DFT results

Q: What does BEEF-vdW on rescaled rev-vdW-DF2 geometries give for subsurface interstitial N under the Si-terminated TaSi2(10-12) surface (1.0 N atoms/nm², most stable site 2.15 to 4.3 Å deep) (remark: the same calculation in rev-vdW-DF2 missed its lab check on pure metals)?
A: The E_abs = E(host + N) − E(host) − [E(NH3, gas) − 3/2 E(H2, gas)] is 2.36 eV and the energy referenced to nitrogen adsorbed on the surface is 2.75 eV.

Q: What does optB88-vdW//rev-vdW-DF2 give for the surface reaction C5H5* → cyclo[CCHCHCHCH]* + H* over Ru(10-11) (remark: the same calculation in rev-vdW-DF2 missed its lab check)?
A: The activation energy (E_a) relative to the adsorbed reactant state is 0.69 eV.

Q: What does r²SCAN+rVV10 give for a substrate-free ZrO2 film 2 cation layers thick, cut parallel to the (110) plane of the tetragonal P42/nmc crystal (indexed with a = 3.6 Å, b = 3.6 Å, c = 5.2 Å, no adsorbates, symmetry imposed) (remark: not checked against measurements; keeps its phase only while its symmetry is held)?
A: The surface energy σ (mean of both faces) is 2.9 J m-2, the energy with respect to the bulk monoclinic (P21/c) phase is 2473.9 meV per cation, the E_rel with respect to the lowest minimum located for this film is 1156 meV per cation and the magnitude of the vacuum-level step across the film is 0.00 eV.

Q: What does a mean-field microkinetic model on r²SCAN+rVV10//rev-vdW-DF2 (worse than guessing on published processes) give for Ir-on-Ir(111) thermal ALD with a CpIr(ethylene)2 half-cycle followed by the N2O half-cycle (doses: 10 Pa for 2 s then 100 Pa for 10 s, with 5 s purges) (remark: this model missed its lab check; the model has no sink for the precursor's carbon, so any that stays limits growth)?
A: The T_low of the atomic layer deposition window, scanned from 50 to 400 °C is 350 °C.

Q: What does r²SCAN + SOC + Boltzmann transport with a constant mean free path give for tetragonal HgCd2 (I4/mmm, tetragonal) (r2SCAN-relaxed structure) (remark: the same calculation in r2SCAN missed its lab check; the mean Hall coefficient's sign depends on the scattering that is assumed)?
A: The ordinary Hall coefficient R_0 at 295 K in a weak field parallel to a (negative for electron-like carriers) is 1.25 ×10⁻¹⁰ m³/C, the normal Hall coefficient at 295 K in a weak magnetic field parallel to c (negative for n-type conduction) is -0.089 ×10⁻¹⁰ m³/C and the ordinary Hall effect (OHE) coefficient averaged over orientations at 295 K (weak field, negative for electrons) is 0.804 ×10⁻¹⁰ m³/C.

Task: estimate the r2SCAN result for the RuAl(110)/TaN(111)/RuAl(110) sandwich with CsCl-type RuAl and 11 atomic planes of Ta-terminated rock-salt TaN (bottom/middle/top, surface cell ratio 8:12:8, ε_max = 3%, in-plane rotation of close-packed rows between adjacent crystals 7° (lower interface), 7° (upper interface)) (remark: an idealized interface; a layer is distorted or partly rebuilt).
Answer: vertical distance between the facing atomic planes of TaN and the RuAl above it 2.28 Å, d_min(N-Al) between the TaN and the top RuAl 3.63 Å, d_min(N-Ru) between the TaN and the top RuAl 3.50 Å, d_min(Ta-Al) between the TaN and the top RuAl 2.73 Å and d_min(Ta-Ru) between the TaN and the top RuAl 2.47 Å

Q: What does r2SCAN give for a Si_{La} center in hexagonal lanthanum(III) oxide (defect charge of -1) (remark: such values missed their lab check)?
A: The initial-state ΔE_B(O 1s), defective minus perfect crystal, for a single atom 3.9 Å from the defect centre (lower signed value of 2 site types there) is -0.38 eV and the initial-state O 1s core-level shift (CLS, binding-energy scale) from pristine bulk for one atom in the shell 3.9 Å from the defect center, higher in value of the shell's 2 site classes is -0.10 eV.

Q: What does r²SCAN+rVV10 give for halite-type Al0.83Sc0.17N with yttrium replacing 12.5% of the host cations (unstressed, disorder represented by a single Al34Sc8Y6N48 quasirandom cell)?
A: The mean net Bader charge of Al is 2.52 e, the mean net Bader charge of Sc is 1.89 e, the mean net Bader charge of Y is 1.97 e and the mean net Bader charge of N is -2.34 e.

Task: estimate the a collision-limit estimate on r²SCAN-D4//PBE0-D3(BJ) result for the gas-phase reaction RhCp(chd) → Rh(chd) + Cp (chd: 1,3-cyclohexadiene) (remark: not checked against measurements; a structure keeps a stray imaginary mode).
Answer: log₁₀ of the upper-bound high-pressure-limit rate coefficient in s⁻¹ at 200 °C -27.9, log₁₀ of the upper-bound high-pressure-limit rate coefficient in s⁻¹ at 300 °C -19.4 and log₁₀ of the upper-bound high-pressure-limit rate coefficient in s⁻¹ at 400 °C -13.5

Q: What does HSE06 give for a Ge_{S} center in wurtzite cadmium(II) sulfide (remark: a charge may not be stable)?
A: The zero-phonon line energy E_ZPL for capture of a hole by the defect with charge 0 is 1.19 eV, the reorganisation energy λ for hole capture by a centre of charge 0 is 0.49 eV, the average vibrational quantum for hole capture by a center of charge 0 is 19 meV, the Huang–Rhys factor S (lower bound, hole capture, q = 0) is 25.6, the classical energy barrier for hole capture by multiphonon emission at charge 0 is 0.25 eV and the peak photon energy emitted if hole capture by the 0 charge state is radiative is 0.70 eV.

Q: What does PBEsol give for the band of the bend of OH bonded to two In (one mode per cell) at the reacting site before the step O-H* + MoO2Cl2 → O-MoO2Cl* + HCl on hydroxyl-terminated bixbyite In2O3(111) with 3.4 bridging OH groups per square nanometer (supercell cross-section 1.8 nm²) (remark: not checked against measurements; rough, from few k-points)?
A: The IR intensity per cell summed over both in-plane directions is 54 km/mol.

Q: What does r²SCAN+rVV10 give for zinc blende AlN with Li on 4.17% of the cation sites and V on 4.17% of the cation sites (stress-free, one quasi-random Al44Li2V2N48 cell) (remark: not checked against measurements; a structure has almost no gap, so the k-mesh may be too coarse)?
A: The energy referenced to the wurtzite polymorph is 78.9 meV per formula unit.

Task: estimate the B2GP-PLYP-D3(BJ)//ωB97X-D3(BJ) result for the gas-phase dissociative ionization e⁻ + SnCl(NMe2)2 → Sn(NMe2)2 + Cl⁺ + 2 e⁻ (remark: not checked against measurements).
Answer: thermodynamic threshold energy at 0 K 15.09 eV

Task: estimate the PBEsol + non-self-consistent spin-orbit coupling on rescaled r²SCAN geometries result for a freestanding [110]-oriented nanowire, 0.48 nm in diameter, of cubic metallic silver (Ag) (Fm-3m, cubic) (longitudinal transport at 300 K, 3 atoms per period) (remark: not checked against measurements).
Answer: ballistic conductance 3.00 G₀, area-specific ballistic conductance G_bal/A 1.33 ×10¹⁵ S/m², Sharvin conductance per unit area relative to the bulk value 1.44 and fraction of bulk conductivity at the same constant scattering time 1.13

Q: What does r²SCAN+rVV10 give for polar o-HfO2 with 3.12% of the cations replaced by Mg and 1.56% of the O sites left vacant as compensation ((001) film, in-plane biaxial strain -1%, a single quasi-random Hf31MgO63 configuration)?
A: The Born effective charge Z* of Mg (average) is 2.26 e, the Born effective charge Z* of Hf (average) is 5.17 e and the Born effective charge Z* of O (average) is -2.58 e.

Task: estimate the PBEsol result for rutile TiO2 with 1 Lu for Ti and 1 interstitial H in 8 formula units (lowest arrangement found, stress-free, space group P1, the ideal rutile cell's axes a ≤ b) (remark: not checked against measurements; undoped rutile TiO2 comes out much too soft; includes local shifts around the defects).
Answer: mean Ti polar displacement along the a axis 0.075 Å, average polar displacement of Ti along b 0.036 Å, average polar shift of Ti in the c direction 0.011 Å and ionic polarization calculated from formal charges 14.8 μC/cm²